ScMoB2 [Pmc21] / r²SCAN / unscreened intraband plasma energy: 4.41 eV / unscreened plasma energy (minimum over polarisation directions): 2.26 eV / lowest bulk plasmon energy: 20.71 eV / solar absorptance α_s (opaque): 48 % / visible light transmittance of a 10 nm film: 24 % / hyperbolic window width: 0.80 eV
HfScCS [P-3m1] / r²SCAN / ΔH_f: -1.52 eV atom⁻¹
InCuMgY [F-43m] / r²SCAN / absorption cross section per unit volume of a small sphere in water from 400 to 700 nm: 14 μm²/μm³ / absorption cross section per unit volume of a small sphere in water from 700 to 1350 nm: 7.1 μm²/μm³
GaV₃C [Cmcm] / r²SCAN / 3d orbital population per V atom (occupied states): 3.9 / occupied V 3d band center relative to the Fermi level: -2.17 eV / 4s orbital population per Ga atom (occupied states): 1.2 / occupied Ga 4s band center relative to the Fermi level: -7.22 eV / 4p orbital population per Ga atom (occupied states): 2.6 / occupied Ga 4p band center relative to the Fermi level: -3.00 eV